When monoclinic NaAs (space group P2₁/c) is calculated with DFT (r2SCAN), the magnetic moment per atom is 0.00 Bohr magnetons per atom.

We ran DFT (r2SCAN) on orthorhombic AlRe₃Si₃B₂ (space group Amm2) and found that its magnetic moment per atom is 0.00 Bohr magnetons per atom.